Simulation summary

Within r2SCAN, Mg₃CrH₈ (P2₁2₁2₁) is found to have a V_zz at the Cr nucleus of -8.31 ×10²¹ V/m², an asymmetry parameter of the electric field gradient at Cr of 0.38, a Cr quadrupolar coupling constant C_Q (absolute value) of 30.1 MHz and a highest NQR transition frequency for Cr of 15.4 MHz. CuInI₃Br (P1) was studied in r2SCAN+rVV10, where its V_zz at the Cu nucleus equals -0.61 ×10²¹ V/m², its asymmetry parameter of the electric field gradient at Cu equals 0.27, its Cu quadrupolar coupling constant C_Q (absolute value) equals 3.22 MHz, its highest NQR transition frequency for Cu equals 1.63 MHz, its V_zz at the In nucleus equals 1.14 ×10²¹ V/m² and its asymmetry parameter of the electric field gradient at In equals 0.43. Cm2SCl4 (C2/c) was studied in r2SCAN, where its V_zz at the S nucleus equals 1.75 ×10²¹ V/m², its asymmetry parameter of the electric field gradient at S equals 0.26, its S quadrupolar coupling constant C_Q (absolute value) equals 2.93 MHz and its highest NQR transition frequency for S equals 1.48 MHz. CaNiRhAs₂ (P4/nmm) was studied in r2SCAN, where its V_zz at the Ca nucleus equals -0.13 ×10²¹ V/m², its asymmetry parameter of the electric field gradient at Ca equals 0.00, its Ca quadrupolar coupling constant C_Q (absolute value) equals 0.125 MHz, its highest NQR transition frequency for Ca equals 0.027 MHz, its V_zz at the Ni nucleus equals -0.64 ×10²¹ V/m² and its asymmetry parameter of the electric field gradient at Ni equals 0.00. TiVB₄ (Immm) was studied in r2SCAN, where its V_zz at the Ti nucleus equals 1.58 ×10²¹ V/m², its asymmetry parameter of the electric field gradient at Ti equals 0.20, its Ti quadrupolar coupling constant C_Q (absolute value) equals 9.42 MHz, its highest NQR transition frequency for Ti equals 2.01 MHz, its V_zz at the V nucleus equals 2.09 ×10²¹ V/m² and its asymmetry parameter of the electric field gradient at V equals 0.28. Ti₂IrPdCu₂Ga₂ (P-4m2) was studied in r2SCAN, where its V_zz at the Ti nucleus equals -1.78 ×10²¹ V/m², its asymmetry parameter of the electric field gradient at Ti equals 0.85, its Ti quadrupolar coupling constant C_Q (absolute value) equals 10.6 MHz, its highest NQR transition frequency for Ti equals 2.10 MHz, its V_zz at the Pd nucleus equals -0.63 ×10²¹ V/m² and its asymmetry parameter of the electric field gradient at Pd equals 0.00. Sr₂Zn₂O₂TeSe (P3m1) was studied in r2SCAN, where its V_zz at the Te nucleus equals -1.37 ×10²¹ V/m², its asymmetry parameter of the electric field gradient at Te equals 0.00, its V_zz at the Se nucleus equals -11.7 ×10²¹ V/m² and its asymmetry parameter of the electric field gradient at Se equals 0.00. Within r2SCAN+rVV10, Ti₂IrTe₆ (C2/m) is found to have a V_zz at the Ti nucleus of -4.26 ×10²¹ V/m², an asymmetry parameter of the electric field gradient at Ti of 0.28, a Ti quadrupolar coupling constant C_Q (absolute value) of 25.4 MHz and a highest NQR transition frequency for Ti of 5.41 MHz.